ZrN (Fm-3m, No. 225), palladium diffusion via vacancies, substitutional on the N site, paired with V_N
functional: optB86b-vdW on r2SCAN geometries
remark: not checked against measurements
impurity–vacancy binding energy (positive if attractive): 0.03 eV

bare Cu(100), Si atom (in H8NSi3; bonded to 3 H and N, and to Cu of the surface) of reacted trisilylamine (split into H8NSi3 (on Cu) and H (on Cu)), coverage 0.99 per nm²
functional: r2SCAN ΔSCF on r2SCAN+rVV10 geometries
remark: not checked against measurements; other products may be lower
Si 2p3/2 CLS (reference: Si bonded to 3 H and N in SiH<sub>3</sub>(NSi<sub>2</sub>H<sub>6</sub>) gas, WF of the adsorbate-free surface added): -1.46 eV
initial-state part of the Si 2p3/2 shift (relative to Si bonded to 3 H and N in gaseous SiH3(NSi2H6), after adding the adsorbate-free surface's work function): 1.19 eV
final-state (screening) part of the Si 2p3/2 shift (relative to Si bonded to 3 H and N in gaseous SiH3(NSi2H6), after adding the adsorbate-free surface's work function): -2.65 eV

near-interface Si dangling bond with three N back-bonds at Si<sub>3</sub>N<sub>4</sub> on both polar faces of Al<sub>0.25</sub>Ga<sub>0.75</sub>N, 1.0 Å into the amorphous Si3N4 from interface 2, the N face, (000-1), of Al0.25Ga0.75N against Si3N4, total charge 0, reaction: Si-H + NH3 → Si-NH2 + H2
functional: r2SCAN + transition-state theory with a kT/h prefactor
remark: one path at one site in one model; not checked against measurements
decadic logarithm of the forward rate constant in 1/s, corrected for zero-point energy, at 125 °C: -9.9
decadic logarithm of the forward rate constant in 1/s, corrected for zero-point energy, at 400 °C: -0.3
log10 of the backward rate constant in s⁻¹, including ZPE correction, at 125 °C: -2.2
log10 of the backward rate constant in s⁻¹, including ZPE correction, at 400 °C: 4.2

SrTiO<sub>3</sub> in the cubic Pm-3m structure with 3.7% of the Ti atoms replaced by Mo (6.2×10²⁰ cm⁻³), periodic array of neutral dopants, at the undoped r2SCAN lattice, site symmetry 4/mmm, no spin-orbit coupling
functional: TASK on r2SCAN geometries
remark: not checked against measurements; another form is close in energy, and other methods may prefer it
calculated mean energy of the 2nd-lowest spin-majority impurity band within the band gap above the VB edge: 2.62 eV
calculated minimum energy of the second-lowest majority-spin defect band within the gap, measured from the valence-band edge: 2.39 eV
calculated top edge of the second-lowest spin-majority impurity band in the band gap relative to the valence band maximum: 2.79 eV
occupation of the second-lowest majority-spin in-gap impurity band: 5 %
Mo-projected weight of the second-lowest majority-spin impurity band within the bandgap: 47 %
contribution from atoms neighbouring the Mo impurity to the second-lowest-lying majority-spin defect band in the gap: 10 %

threefold-coordinated Ge atom with three O neighbors and a dangling bond in the vicinity of the nitrided-GeO<sub>2</sub>/Ge(001) interface, 5.1 Å into the amorphous GeO2 from interface 1, total charge 0, reaction: Ge• + H2O → Ge-OH + H
functional: HISS
remark: one path at one site in one model; the released atom ends up bonded, not free; an end point may not be fully relaxed; more than one step, with one saddle converged; not checked against measurements
E<sub>a</sub> (forward): 1.76 eV

Ni3Si (Pm-3m), L12 structure, in shear on (111) along [11-2], other stresses relaxed
functional: r2SCAN meta-GGA
remark: past the first instability in r2SCAN
minimum eigenvalue of the acoustic tensor at 7% shear strain: 60.8 GPa
minimum eigenvalue of the acoustic tensor at 14% shear strain: 14.7 GPa

added Ir atom in a-Ta<sub>2</sub>O<sub>5</sub>, total charge +3, E<sub>F</sub> halfway between the band edges, sample mean over cells with the metal at each cell's lowest-energy site
functional: HSE06 on r2SCAN geometries
remark: not checked against measurements; a learned potential made the glass
solution energy relative to an isolated Ir atom: -5.06 eV

gas-phase dissociative ionization e⁻ + CoCl<sub>2</sub>(thf) → CoCl<sub>2</sub> + THF⁺ + 2 e⁻, thf: tetrahydrofuran
functional: PBE0-D3(BJ)//ωB97X-D3(BJ)
remark: not checked against measurements
E<sub>th</sub> (thermochemical, 0 K): 10.04 eV

GaAs, copper-on-gallium substitution (Cu<sub>Ga</sub>), total magnetic moment 2 μB for q = 0 and 1 μB for q = -1
functional: HSE06 + one-dimensional multiphonon theory
remark: from an extrapolated curve; such values missed their lab check badly, and real capture can be far faster
hole capture cross section by direct multiphonon emission at room temperature for the defect in charge state -1: 4.9e-14 cm²
hole capture cross section by direct multiphonon emission at 150 K for the defect in charge state -1: 2.7e-14 cm²
hole capture cross section by direct multiphonon emission at 450 K for the defect in charge state -1: 6.6e-14 cm²
direct multiphonon rate coefficient for hole capture at room temperature into the defect with initial charge q = -1: 7.5e-07 cm³/s
activation energy of the hole capture cross section near 300 K for charge state -1: 0.02 eV

amorphous indium gallium oxide with an atomic In:Ga ratio of 1:1, O atom (bonded to 2 In and 1 Ga; 3.19 Å from the defect) at an O vacancy (charge 0; the missing O was bonded to 3 In and 1 Ga; nearest metals In at 1.7 Å, In at 2.0 Å, In at 2.4 Å, Ga at 2.4 Å and Ga at 3.4 Å)
functional: r2SCAN meta-GGA
remark: not checked against measurements; a learned potential made the glass; with the core hole its sign may differ
initial-state ΔBE(O 1s) vs. the O mean in the defect-free film: 0.03 eV
O 1s BE shift (initial state only, same atom, defective minus pristine): -0.18 eV

Si vacancy near the interface of nitrided SiO2 on Si0.75Ge0.25(110) strained to Si, in the Si<sub>0.75</sub>Ge<sub>0.25</sub>, 2.7 Å away from interface 1, site bonded to 2 germanium and 2 silicon atoms
functional: TASK
remark: one site in one model; a nearby site is lower; a lower state of another sort isn't counted; the defect moves or rebonds away from this site; includes a wider rearrangement of the stack; its rebonding leaves an atom further out short of a bond; the same calculation in HSE06 missed its lab check
E(0/-1) − E<sub>V</sub>, with E<sub>V</sub> of Si<sub>0.75</sub>Ge<sub>0.25</sub>: 0.65 eV

α-quartz SiO<sub>2</sub> (P3<sub>2</sub>21, No. 154), sodium interstitial complexed with a magnesium-on-silicon substitution (Na<sub>i</sub>–Mg<sub>Si</sub>), charge 0, spin 1/2, about C1 symmetry, nucleus: O with 1 Si at 1.64 Å, 1 Mg at 1.97 Å and 1 Na at 2.46 Å, with the most spin
functional: r2SCAN on HSE06 geometries
¹⁷O quadrupole coupling constant: -7.27 MHz
spin density integrated over the atom's Voronoi cell: 0.493 electrons

a Si dangling bond (backed by two O and one Si) near the interface of SiO2 on Si(001) (model 2), 0.9 Å into the amorphous SiO2 from interface 1, total charge 0, reaction: Si-F + H2O → Si-OH + HF
functional: HISS
remark: one path at one site in one model; the products have a lower arrangement; not checked against measurements
final-state energy relative to the isolated neutral passivated site and gas-phase H<sub>2</sub>O: 0.30 eV

alpha-Al<sub>2</sub>O<sub>3</sub>, hydrogen interstitial complexed with a zinc-on-aluminum substitution (H<sub>i</sub>–Zn<sub>Al</sub>), charge +1, spin 1/2, about C1 symmetry, nucleus: O with 3 Al at 1.87 to 1.90 Å and 1 Zn at 2.23 Å, 2.63 Å from the atom with the most spin
functional: HSE06 hybrid DFT
¹⁷O principal hyperfine coupling constant (smallest in magnitude): 0.00 MHz
¹⁷O HFC principal value A<sub>ii</sub> (second largest in magnitude): -0.21 MHz
¹⁷O principal hyperfine coupling constant (largest in magnitude): -19.7 MHz
core spin-polarisation contribution to A<sub>iso</sub>(¹⁷O): 5.21 MHz

GaN, silicon-on-gallium substitution complexed with a lithium-on-gallium substitution (Si<sub>Ga</sub>–Li<sub>Ga</sub>), most favourable atomic arrangement for each defect charge
functional: HSE06 hybrid DFT
remark: not checked against measurements
change in defect formation energy at -1.5% volumetric strain under hydrostatic deformation, charge state +1, Fermi level at the VBM: -45 meV
change in defect formation energy at +1.5% volumetric strain under hydrostatic deformation, charge state +1, Fermi level at the VBM: 33 meV
strain-induced shift in formation energy under -2% in-plane biaxial strain on (001), q = +1, E<sub>F</sub> = E<sub>VBM</sub>: -6 meV
strain-induced shift in formation energy under +2% in-plane biaxial strain on (001), q = +1, E<sub>F</sub> = E<sub>VBM</sub>: 61 meV
formation enthalpy change of the defect in charge state +1 with uniaxial loading along [100] to -1% strain, preferred orientation, Fermi energy at the valence-band edge: 13 meV
formation enthalpy change of the defect in charge state +1 with uniaxial loading along [100] to +1% strain, preferred orientation, Fermi energy at the valence-band edge: -6 meV

fluorinated ZnO(10-10) surface of wurtzite, 11.9 F per nm², Ga atom (in C2H6Ga; bonded to 2 C, and to F and O of the surface) of reacted GaMe3 (split into C2H6Ga (on F and O) and CH3 (on Zn)), coverage = 0.75/nm2
functional: HSE06 ΔSCF on r2SCAN+rVV10 geometries
remark: not checked against measurements; the surface is metastable, as it has a lower form; other products may be lower
Ga 2p3/2 core-level shift (CLS) from gallium coordinated to 3 C in an isolated GaMe3 molecule: 0.53 eV

monoclinic ZrO2 (P21/c), F on O's site next to interstitial F, charge +1, spin 1/2, on the O site with 3 Zr at a mean 2.09 Å, about C1 symmetry, nucleus: Zr with 7 O at 2.06 to 2.32 Å and 1 F at 2.18 Å, 2.24 Å from the atom with the most spin
functional: HSE06 hybrid DFT
remark: the isotropic part is numerically unsure by about 3 MHz; the isotropic part lacks core polarization
⁹¹Zr principal hyperfine coupling constant of smallest magnitude: 0.50 MHz
⁹¹Zr principal hyperfine coupling constant of intermediate magnitude: 4.00 MHz
⁹¹Zr hyperfine interaction tensor eigenvalue of greatest magnitude: 4.60 MHz

Si<sub>0.5</sub>Ge<sub>0.5</sub>(100)-(2×1):Cl with one Cl per dimer atom, surface Cl atom (bonded to Ga of the adsorbate; 0.6 Å below the adsorbate-free surface's top heavy atom) beside reacted GaEt3 (split into C4H10ClGa (with Cl from the slab, on Cl) and C2H5 (on Ge)), coverage = 0.82/nm2
functional: r2SCAN+rVV10
remark: one random arrangement of the alloy; other products may be lower
interatomic distance of the Cl-Ga bond (substrate to adsorbate): 2.28 angstrom

one Re atom on free-standing monolayer 1H-MoSe2 with a vacancy of one Mo and three of its Se neighbours (cut from the upper face), where it lands from above
functional: r2SCAN+rVV10
remark: this method missed its lab check
Δz from the sheet mid-plane (positive upward): -0.13 angstrom

gaseous Cr(CO)3(PF3), name: tricarbonyl(trifluorophosphine)chromium
functional: ωB97M-V//ωB97X-D3(BJ)
remark: not checked against measurements; a ground state's spin is unsure
adiabatic IE: 6.30 eV

1,5-cyclooctadiene (cod) on Ir(100), cod: 1,5-cyclooctadiene
functional: r2SCAN+rVV10//rev-vdW-DF2
remark: the same calculation in rev-vdW-DF2 missed its lab check on binding energies
harmonic Gibbs free energy of adsorption at 10 Pa and 200 °C: -1.89 eV
harmonic Gibbs free energy of adsorption at 10 Pa and 300 °C: -1.59 eV
harmonic Gibbs free energy of adsorption at 10 Pa and 400 °C: -1.29 eV

hydrolytic cleavage of the titanium–oxygen bond of the TiO<sub>2</sub> model compound Ti(OH)<sub>3</sub>-OTi(OH)<sub>3</sub> by H2O in an aqueous medium, 1 extra explicit H2O, pure water with no added etchant, hydrolytic mechanism
functional: PBE0-D3(BJ)/SMD//B3LYP-D4
remark: this method missed its lab check; the metal has fewer neighbors than in many solids, so may react far more easily than its film; the metal may hold too few waters; ωB97M-V's barriers on metals are below measured ones; forms with a further bridge, which can be much lower, were left out
maximum Gibbs energy rise from the reactants or any minimum to a later transition state at 25 °C: 49.1 kJ/mol
log10(k<sub>Eyring</sub>/s⁻¹) per bond at 25 °C in pure water: 4.2

the aqueous cleavage of the Sc-O bond of ScF2(H2O)-OSc(OH)2(H2O) (a cluster model of Sc2O3) by H2O2 (keeping its O-O bond), 3 further explicit waters, etchant at 1 mol/L, a path on which the metal first binds the new group
functional: r2SCAN-D4/SMD//B3LYP-D4
remark: this method missed its lab check; the change with temperature is unreliable; the metal has fewer neighbors than in many solids, so may react far more easily than its film; the metal may hold too few waters; ωB97M-V's barriers on metals are below measured ones; forms with a further bridge, which can be much lower, were left out
log10(k<sub>Eyring</sub>/s⁻¹) per bond at 80 °C with 1 mol/L etchant: 7.1

bare molybdenum (110) substrate, band of the antisymmetric Ru-C stretch of CH2 bonded to C and Ru (2 modes per cell) at the reacting site after the step Ru(dmbd)(CO)3 → Ru(dmbd)(CO)2* + CO* (dmbd = 2,3-dimethylbutadiene), slab model with a cell area of 1.1 nm²
functional: DFT (PBEsol)
remark: the product may have lower forms
average length of the stretching bonds: 2.202 angstrom